With r2SCAN meta-GGA, we obtain for the GaZnMn<sub>2</sub>(111) surface (P4/mmm) an O adsorption energy (r2SCAN) of -0.84 eV, a N adsorption energy (r2SCAN) of -0.21 eV and an E<sub>ads</sub>(N) − E<sub>ads</sub>(O) (r2SCAN) of 0.63 eV.

With r2SCAN meta-GGA, we obtain for the CoFeB(131) surface (Fmmm) an O adsorption energy (r2SCAN) of -0.975 eV.

With r2SCAN meta-GGA, we obtain for the GaZnCuSe<sub>3</sub>(010) surface (Cm) an O adsorption energy (r2SCAN) of 1.997 eV, a r2SCAN E<sub>ad</sub>(OOH) of 3.64 eV and an atomic oxygen adsorption energy minus OOH adsorption energy from the r²SCAN meta-GGA of -1.65 eV.

Calculations on the (0001) surface of BiPd2Te2 (P63/mmc) with r2SCAN meta-GGA yield an O adsorption energy (r2SCAN) of 2.15 eV, a r2SCAN E<sub>ad</sub>(CO) of -0.04 eV and an atomic oxygen adsorption energy minus CO adsorption energy from the r²SCAN meta-GGA of 2.184 eV.

Calculations on the (110) surface of Fe8Co (I4/mmm) with r2SCAN meta-GGA yield an O adsorption energy (r2SCAN) of -1.187 eV.

Calculations on the hexagonal TaB<sub>2</sub>(0001) surface (slab: large) with r2SCAN meta-GGA yield an O adsorption energy (r2SCAN) of -2.39 eV.

Calculations on the (01-15) surface of HfNb2C2 (R-3m) (slab: large) with r2SCAN meta-GGA yield an O adsorption energy (r2SCAN) of -3.129 eV.

With r2SCAN meta-GGA, we obtain for the Ni<sub>4</sub>Co<sub>3</sub>Hf<sub>2</sub>(001) surface (C2/m) an O adsorption energy (r2SCAN) of -1.415 eV.